Calculations on neutral Va<sub>Sc</sub> (14-fold site) in hexagonal Sc<sub>6</sub>NiGa<sub>2</sub> (space group P-62m) (cell size N<sub>atoms</sub> = 27) with PBEsol (remark: doubtful) yield a cell spin magnetic moment of 0.000 μ_B.
With r2SCAN+rVV10, we obtain for In<sub>Pb</sub> in monoclinic PbTi<sub>3</sub>O<sub>7</sub> (space group P2<sub>1</sub>/m) (1 of 4 replaced) a cell spin magnetic moment of 0.998 μ_B and a largest local magnetic moment (spin contribution) of 0.131 μ_B.
With HSE06, we obtain for Ag substituting for Cu in Mg5CuO6 (space group C2/m) (1 in 4) (remark: doubtful: a missing or small moment may come from starting with too little spin, or none) a cell spin magnetic moment of 2 μ_B.
With PBEsol, we obtain for Cd<sub>Na</sub> in monoclinic Na<sub>2</sub>ThAg<sub>2</sub>Se<sub>4</sub> (space group C2/m) (1 of 8 replaced) (remark: doubtful) a cell spin magnetic moment of 0.332 μ_B and a largest local magnetic moment (spin contribution) of 0.079 μ_B.
Calculations on S<sub>Cl</sub> in orthorhombic ReCl<sub>2</sub>Br<sub>2</sub> (space group Immm) (1 of 12 replaced) with r2SCAN+D3(BJ) yield a cell spin magnetic moment of 1 μ_B and a largest local magnetic moment (spin contribution) of 1.198 μ_B.
With vdW-DF2, we obtain for neutral Fe<sub>i</sub> in trigonal RbAg<sub>2</sub>FeV<sub>2</sub>O<sub>8</sub> (space group P-3) (cell size N<sub>atoms</sub> = 42) (remark: not the ground state) a cell spin magnetic moment of 17 μ_B and a largest local magnetic moment (spin contribution) of 3.692 μ_B.
Calculations on triclinic Mg<sub>2</sub>Cd<sub>2</sub>Zn<sub>4</sub>AsTe<sub>7</sub> (space group P1) (dopants close together) with r2SCAN (remark: doubtful: the moment doesn't fit the electron count, so bands are partly filled on this k-mesh) yield a cell spin magnetic moment of 0.589 μ_B and a largest local magnetic moment (spin contribution) of 0.071 μ_B.
Calculations on La<sub>Zr</sub> in monoclinic Sr<sub>2</sub>ZrPbO<sub>6</sub> (space group P2<sub>1</sub>/c) (1 of 4 replaced) with r2SCAN+rVV10 yield a cell spin magnetic moment of 1 μ_B and a largest local magnetic moment (spin contribution) of 0.131 μ_B.
With rev-vdW-DF2, we obtain for As<sub>Se</sub> in trigonal ordered In<sub>0.25</sub>Ga<sub>0.75</sub>Te<sub>0.75</sub>Se<sub>0.25</sub> (space group P3m1) (1 of 4 replaced) (remark: doubtful: the moment doesn't fit the electron count, so bands are partly filled on this k-mesh) a cell spin magnetic moment of 0.520 μ_B and a largest local magnetic moment (spin contribution) of 0.036 μ_B.
Calculations on Be<sub>B</sub> in rhombohedral BaB<sub>2</sub>VO<sub>6</sub> (space group R-3) (1 of 8 replaced) with r2SCAN yield a cell spin magnetic moment of 3 μ_B and a largest local magnetic moment (spin contribution) of 0.810 μ_B.
With BLYP, we obtain for neutral Va<sub>C</sub> in hexagonal Y<sub>2</sub>CN<sub>2</sub>O<sub>2</sub> (space group P6<sub>3</sub>/mmc) (cell size N<sub>atoms</sub> = 42) a cell spin magnetic moment of 2 μ_B and a largest local magnetic moment (spin contribution) of 0.813 μ_B.
With PBEsol+U, we obtain for neutral H<sub>i</sub> in monoclinic H<sub>3</sub>CuZnO<sub>3</sub>Cl (space group P2<sub>1</sub>/m) (cell size N<sub>atoms</sub> = 36) a cell spin magnetic moment of 3 μ_B and a largest local magnetic moment (spin contribution) of 0.659 μ_B.
Calculations on Nb substituting for Ti in TiSnS2Se2 (space group P-3m1) (1 in 4) with LDA (remark: doubtful) yield a cell spin magnetic moment of 0.419 μ_B and a largest local magnetic moment (spin contribution) of 0.115 μ_B.
With PBEsol+SOC, we obtain for Hf<sub>Lu</sub> in thortveitite-type Lu<sub>2</sub>Si<sub>2</sub>O<sub>7</sub> (1 of 6 replaced) a cell spin magnetic moment of 0.914 μ_B and a largest magnitude of the atomic orbital moment μ<sub>L</sub> of 0.145 μ_B.
With r2SCAN, we obtain for Si<sub>As</sub> (site 2 of 2) in orthorhombic Cs<sub>2</sub>As<sub>3</sub> (space group Fmmm) (1 of 18 replaced) a cell spin magnetic moment of 1 μ_B and a largest local magnetic moment (spin contribution) of 0.175 μ_B.
With r2SCAN, we obtain for As<sub>C</sub> (2-fold site) in rhombohedral K<sub>3</sub>CuC<sub>4</sub>N<sub>4</sub> (space group R3c) (1 of 8 replaced) a cell spin magnetic moment of 1 μ_B and a largest local magnetic moment (spin contribution) of 0.347 μ_B.